Task: estimate the HISS result for an As vacancy near the Al₂O₃/In₀.₅Ga₀.₅As(001) interface with As termination (1.1 Å into the In0.5Ga0.5As from interface 1, the upper As-terminated (001) face of In0.5Ga0.5As against Al2O3, at a site bonded to 1 Al + 1 Ga + 1 In) (remark: one site in one model; one charge is only metastable; a charge may be bound only by the small cell; the same calculation in HSE06 missed its lab check).
Answer: 0/-1 CTL relative to the In₀.₅Ga₀.₅As VBM 1.32 eV